r2SCAN predicts that Rh4Sn3Pb5 [P-43m, #215] (+2.4% uniaxial strain along [110]) has a lowest optical phonon at the zone centre (negative if imaginary) of 42.61 cm⁻¹.

PET-OMat-S (machine-learned potential) predicts that Ba2Ni2In [R-3m] (at 1 GPa) has a lowest optical phonon at the zone centre (negative if imaginary) of 34.56 cm⁻¹.

SevenNet-0 (machine-learned potential) gives RbCo2P2 [I4/mmm, #139] a lowest optical phonon at the zone centre (negative if imaginary) of 58.32 cm⁻¹.

HSE06 predicts that Mg2HgZn2Se5 [R3m, #160] (+3% uniaxial strain along [11-20]) has a lowest optical phonon at the zone centre (negative if imaginary) of 23.69 cm⁻¹.

PET-MAD-S 1.6 (machine-learned potential) predicts that BeMgGeTe4 [I-4, #82] has a lowest optical phonon at the zone centre (negative if imaginary) of 58.58 cm⁻¹.

HSE06 predicts that TaPt2Al [P4/mmm, #123] has a lowest optical phonon at the zone centre (negative if imaginary) of 87.11 cm⁻¹.

HSE06 predicts that CaLiP [P63/mmc] has a lowest optical phonon at the zone centre (negative if imaginary) of 115.9 cm⁻¹.

PBEsol gives La4Sc2O9 [P3m1] a lowest optical phonon at the zone centre (negative if imaginary) of 51.09 cm⁻¹, a mean electronic relative permittivity of 5.064, a long-wavelength refractive index (mean over directions) of 2.250 and a birefringence (extraordinary less ordinary index) of -0.046.

r2SCAN gives TeO3 [R-3c] a lowest optical phonon at the zone centre (negative if imaginary) of 228.8 cm⁻¹, a mean lattice thermal conductivity at 300 K of 60.37 W/(m K), a lattice thermal conductivity across the c axis at 300 K of 51.37 W/(m K), a lattice thermal conductivity along the c axis at 300 K of 78.38 W/(m K) and a mean lattice thermal conductivity at 300 K with a single isotope of each element of 62.70 W/(m K).

HISS predicts that Mg2AgGaTe4 [I-42m, #121] (+4.5% uniaxial strain along [001]) has a lowest optical phonon at the zone centre (negative if imaginary) of 45.39 cm⁻¹.

LDA gives CaGeBr4 [C2/m, #12] a lowest optical phonon at the zone centre (negative if imaginary) of 42.79 cm⁻¹.

rVV10 gives BiSbSTe2 [Cm, #8] (-1% uniaxial strain along [010]) a lowest optical phonon at the zone centre (negative if imaginary) of 23.73 cm⁻¹.

HSE06 predicts that Pt2AsTe [P-6m2, #187] has a lowest optical phonon at the zone centre (negative if imaginary) of 39.67 cm⁻¹.

PBEsol predicts that D022 VNi3 (+2.25% shear strain between [100] and [001]) has a lowest optical phonon at the zone centre (negative if imaginary) of 209.9 cm⁻¹.

r2SCAN gives Au2CuSn [R3m, #160] (-0.5% biaxial strain in the (10-10) plane) a lowest optical phonon at the zone centre (negative if imaginary) of 72.71 cm⁻¹.

r2SCAN gives AuAlS2 [R-3m, #166] a lowest optical phonon at the zone centre (negative if imaginary) of 91.91 cm⁻¹, a mean lattice thermal conductivity at 300 K of 18.62 W/(m K), a lattice thermal conductivity across the c axis at 300 K of 15.02 W/(m K), a lattice thermal conductivity along the c axis at 300 K of 25.83 W/(m K) and a mean lattice thermal conductivity at 300 K with a single isotope of each element of 18.69 W/(m K).

r2SCAN predicts that CdGa2O4 [P-42m, #111] (+2.4% biaxial strain in the (001) plane, other dimensions held) has a lowest optical phonon at the zone centre (negative if imaginary) of 91.24 cm⁻¹, a mean electronic relative permittivity of 3.602 and a long-wavelength refractive index (mean over directions) of 1.898.

PBEsol+D3 predicts that CaMgLaGa [F-43m, #216] has a lowest optical phonon at the zone centre (negative if imaginary) of 113.8 cm⁻¹.

r2SCAN predicts that In2Ga5Sb7 [R3m, #160] has a lowest optical phonon at the zone centre (negative if imaginary) of 24.27 cm⁻¹.

r2SCAN predicts that kesterite Cu2ZnSnSe4 (+0.5% biaxial strain in the (100) plane) has a lowest optical phonon at the zone centre (negative if imaginary) of 61.38 cm⁻¹.

PBEsol gives CdLa2SiO6 [R-3] (on the lattice of MgLa2SiO6) a lowest optical phonon at the zone centre (negative if imaginary) of -56.98 cm⁻¹, a mean electronic relative permittivity of 4.936, a long-wavelength refractive index (mean over directions) of 2.222 and a birefringence (extraordinary less ordinary index) of -0.066.

PBEsol+D3(BJ)-ATM gives CsRbTe [P4/nmm, #129] (-1.5% biaxial strain in the (001) plane) a lowest optical phonon at the zone centre (negative if imaginary) of 39.57 cm⁻¹, a mean electronic relative permittivity of 3.696, a long-wavelength refractive index (mean over directions) of 1.922 and a birefringence (extraordinary less ordinary index) of 0.013.

r2SCAN gives SnTaNbO6 [Cm, #8] (-1% biaxial strain in the (001) plane) a lowest optical phonon at the zone centre (negative if imaginary) of -51.02 cm⁻¹.

PET-MAD-S 1.6 (machine-learned potential) gives fergusonite LuNbO4 [C2/c, #15] (-1% biaxial strain in the (001) plane) a lowest optical phonon at the zone centre (negative if imaginary) of 111.4 cm⁻¹.